Calculated properties

Within LDA on r2SCAN+rVV10 geometries, a free-standing (111) film of 5 cation layers cut from polar orthorhombic (Pca21) HfO2 (polar axis c, with 2 × (OH⁻ added on the positive face and H⁺ added on the negative face) per 45 Å² cell) (remark: not checked against measurements; sensitive to the arrangement of H) is found to have a vacuum level step across the film (positive-polarization side minus negative-polarization side) of 0.06 eV.